* Ca3SeC3 (P-6m2): LDA (remark: doubtful: it includes the strain energy of another functional's geometry) E_form -0.56 eV atom⁻¹
* Li3PTe4 (Pmn21): PBEsol E_form -0.44 eV atom⁻¹
* magnesium beryllium cadmium selenide (MgBeCdSe3) (Cc): HSE06 E_form -1.00 eV atom⁻¹
* BaCuAsS4 (I-4): r2SCAN+D3(BJ)-ATM E_form -0.90 eV atom⁻¹
* cadmium tin sulfide (CdSn5S6) (C2/m): SevenNet-l3i5 (machine-learned potential) E_form -0.43 eV atom⁻¹
* sodium silver thallium sulfide (NaAg2Tl3S6) (C2/m): r2SCAN-L E_form -0.36 eV atom⁻¹
* CaLa2RhS4O2 (P-1): SevenNet-0 (machine-learned potential) E_form -1.83 eV atom⁻¹
* Ti5NbAl6 intermetallic (Immm): TM (remark: doubtful: it includes the strain energy of another functional's geometry) E_form -0.42 eV atom⁻¹
* KAuCdS2 (P2/c): vdW-DF-C09 E_form -0.79 eV atom⁻¹
* Li4HfTi3Rh4Pb4 (P-43m): r2SCAN E_form -0.51 eV atom⁻¹
* MnNi2S6 (C2/m), sheet, 1 layer: MS1 (remark: doubtful: it includes the strain energy of another functional's geometry) E_form -0.41 eV atom⁻¹
* Ta3VS10 (Pm): LDA (remark: doubtful: it includes the strain energy of another functional's geometry) E_form -0.70 eV atom⁻¹
* Pt2ZnGa2 intermetallic (P-3m1): HSE06 E_form -0.72 eV atom⁻¹
* scandium indium aluminum nitride (ScIn2AlN4) (R3m): WC (remark: doubtful: it includes the strain energy of another functional's geometry) E_form -0.88 eV atom⁻¹
* Ti2SbTe2 (R-3m), nanosheet, 1 layer: mBEEF (remark: doubtful: it includes the strain energy of another functional's geometry) E_form -0.60 eV atom⁻¹
* HfZr3Pd2 intermetallic (P4mm): PET-MAD-S 1.6 (machine-learned potential) E_form -0.50 eV atom⁻¹